With r2SCAN meta-GGA, we obtain for Cu₁₆Fe₇ScSn₈Se₃₂ (space group I4̄2m) a bulk modulus B of 63 GPa. Calculations on TiRh2Cu (space group P4/mmm) with r2SCAN meta-GGA yield a mass per unit volume of 9.70 g/cm^3, an E_compound − E_competing phases of 27 meV/atom, an energy of cohesion of 5.43 eV per atom and a density of states at the Fermi energy of 0.48 per eV per atom. With r2SCAN+rVV10, we obtain for Pd₅GeSb (space group P6₃) a ΔE_f of -0.46 eV per atom. Calculations on a (001) slab of Sc-Cu compound Sc₅Cu₂ (space group I4/mmm) with r2SCAN meta-GGA yield a surface energy σ of 1.18 J/m^2. With PBEsol against the same mixture relaxed again, we obtain for Ge23O44(CO4) (space group C2) (compare: mixture) a formation energy with respect to competing phases (PBEsol) of 103 meV/atom. With r2SCAN+rVV10, we obtain for CaGeSe₂ (space group R3̄m) a bulk modulus B of 58 GPa. Calculations on the Ca-Eu-Ga compound CaEu₂Ga (space group P4/mmm) with r2SCAN+rVV10 yield a maximum on-site magnetic moment of 6.93 Bohr magnetons, a magnetization of 0.00 T, a Fermi-level spin polarization magnitude of 0.00 % and an energy by which FM order is favored over the best competing order of -47 meV per magnetic atom. With r2SCAN meta-GGA, we obtain for InGeSe₃ (space group R3̄) a mass per unit volume of 5.26 g/cm^3, an E_compound − E_competing phases of -32 meV/atom and an energy of cohesion of 3.29 eV per atom.